When AgMnSbO4F2 in P-1 is calculated with r2SCAN+U+rVV10, the net magnetic moment μ is 0.00 Bohr magnetons per atom.